dangling bond on a silicon atom with two Si and one O nearest neighbors, in the vicinity of the HfO2/Si(001) interface, 0.6 Å into the Si from interface 2, the lower (001) face of Si against HfO2, total charge 0, reaction: among the atoms of Si• + HF, a step that breaks Hf-F and O-Hf and forms Si-F; RPBE + transition-state theory with a kT/h prefactor (remark: one path at one site in one model; a more direct path may be much lower; the reactants have a lower arrangement; not checked against measurements); common logarithm of the forward rate per second at 125 °C 7.0; common logarithm of the forward rate per second at 400 °C 9.6